First-principles data

YNbPd2Se5 (space group Amm2, orthorhombic) by r2SCAN+rVV10 → formation energy from the elements -1.01 eV/atom
Cu3As2 (space group C2/m, monoclinic) by r2SCAN+rVV10 → formation energy from the elements 0.01 eV/atom
MgSn2Sb2 (space group I4_1/amd, tetragonal) by r2SCAN+rVV10 → formation energy from the elements -0.13 eV/atom
CaMnTiN3 (space group Pmmn, orthorhombic) by r²SCAN → formation energy from the elements -1.28 eV/atom